DFT results

With r²SCAN+rVV10, we obtain for LaPtBi2 in P4/nmm, No. 129 a ρλ product along the least favorable axis of 29.8 ×10⁻¹⁶ Ω m².
With DFT (r2SCAN), we obtain for Sc3As2 in Pnma, No. 62 a ρλ product along the least favorable axis of 74.1 ×10⁻¹⁶ Ω m².
Calculations on La6Ir2C in P21/c, No. 14 with DFT (r2SCAN) yield a ρλ product along the least favorable axis of 40.1 ×10⁻¹⁶ Ω m².
With DFT (r2SCAN), we obtain for CoNi8Rh4 in C2/m, No. 12 a ρλ product along the least favorable axis of 11.6 ×10⁻¹⁶ Ω m² and a transport spin polarization of 31 %.
With DFT (r2SCAN), we obtain for Y2Ir2Zn in C2/c, No. 15 a ρλ product along the least favorable axis of 40.1 ×10⁻¹⁶ Ω m².
With r²SCAN+rVV10, we obtain for Ni2RhSe6 in C2/m a ρλ product along the least favorable axis of 42.6 ×10⁻¹⁶ Ω m².
With r²SCAN+rVV10, we obtain for SrPt2Bi4 in P42/mnm, No. 136 a ρλ product along the least favorable axis of 28.7 ×10⁻¹⁶ Ω m².
Calculations on Sr2CaNbO6 in P21/c, No. 14 with DFT (r2SCAN) yield a ρλ product along the least favorable axis of 148 ×10⁻¹⁶ Ω m² and a transport spin polarization of -100 %.